MoCl4 adsorbed on Mo(110) precovered with 3.6 C2H5 per nm², 1.12 nm² cell by RPBE//rev-vdW-DF2 (remark: the same calculation in rev-vdW-DF2 missed its lab check on clean surfaces; it may split as it lands; an adsorbed state may be short-lived) -> change in adsorption energy from the clean surface (positive if weaker) 1.58 eV
Al(CH3)3 adsorbed on Al-terminated RuAl(100) precovered with 1.2 (EtCp) per nm², cell cross-section 1.61 nm^2 by rev-vdW-DF2 (remark: this method missed its lab check on clean surfaces; the search may have missed a lower arrangement of the layer; the clean surface's cell may differ in width) -> change in adsorption energy from the clean surface (positive if weaker) 0.04 eV
Rh(CH3C(O)CHC(CH2)O)(C2H4)2 adsorbed on Rh(111) precovered with 15.9 Si per nm², cell cross-section 1.57 nm^2 by RPBE//rev-vdW-DF2 (remark: the same calculation in rev-vdW-DF2 missed its lab check on clean surfaces; it binds differently on the clean surface) -> change in adsorption energy from the clean surface (positive if weaker) 0.12 eV
NH3 adsorbed on Ru(0001) precovered with 1.3 chd per nm², 1.59 nm² cell, chd: 1,3-cyclohexadiene by r2SCAN+rVV10//rev-vdW-DF2 (remark: the same calculation in rev-vdW-DF2 missed its lab check on clean surfaces; the search may have missed a lower arrangement of the layer; the clean surface's cell may differ in width) -> change in adsorption energy from the clean surface (positive if weaker) 0.19 eV
atomic Cu adsorbed on Al-terminated θ-CuAl2(001) precovered with 10.9 Al per nm², cell cross-section 1.46 nm^2 by r2SCAN+rVV10//rev-vdW-DF2 (remark: the same calculation in rev-vdW-DF2 missed its lab check on clean surfaces; the surface itself rearranges) -> change in adsorption energy from the clean surface (positive if weaker) -0.96 eV
CO adsorbed on Si-terminated tetragonal MoSi2(112) precovered with 2.4 Cl per nm², 1.65 nm² cell by rev-vdW-DF2 (remark: this method missed its lab check on clean surfaces; the clean surface's cell may differ in width) -> change in adsorption energy from the clean surface (positive if weaker) -0.28 eV
Cp adsorbed on Al/Ni-terminated NiAl(110) precovered with 6.4 Al(CH3) per nm², cell cross-section 0.94 nm^2 by r2SCAN+rVV10//rev-vdW-DF2 (remark: the same calculation in rev-vdW-DF2 missed its lab check on clean surfaces; it binds differently on the clean surface) -> change in adsorption energy from the clean surface (positive if weaker) 1.91 eV
H2 adsorbed on Ir(111) precovered with 7.8 F per nm², 1.03 nm² cell by RPBE//rev-vdW-DF2 (remark: the same calculation in rev-vdW-DF2 missed its lab check on clean surfaces; an adsorbed state may be short-lived; it binds differently on the clean surface) -> change in adsorption energy from the clean surface (positive if weaker) -0.49 eV
adsorbed SiH$_2$Cl$_2$ on the silicon-terminated (111) surface of C54-phase TiSi$_2$ already bearing 8.8 bromine adatoms per square nanometer, cell cross-section 1.36 nm^2 by optB88-vdW//rev-vdW-DF2 (remark: the same calculation in rev-vdW-DF2 missed its lab check on clean surfaces; the surface itself rearranges; the layer rearranges into a lower form than its reference; an adsorbed state may be short-lived; the search may have missed a lower arrangement of the layer; may include a further rebuilding of the surface; the layer is metastable; it binds differently on the clean surface) -> change in adsorption energy from the clean surface (positive if weaker) 0.00 eV
AlI3 adsorbed on Al/Rh-terminated RhAl(110) precovered with 2.8 Me-amd per nm², 1.77 nm² cell, Me-amd: N,N'-dimethylacetamidinate by RPBE//rev-vdW-DF2 (remark: the same calculation in rev-vdW-DF2 missed its lab check on clean surfaces; it may split as it lands; an adsorbed state may be short-lived; the clean surface's cell may differ in width) -> change in adsorption energy from the clean surface (positive if weaker) 2.04 eV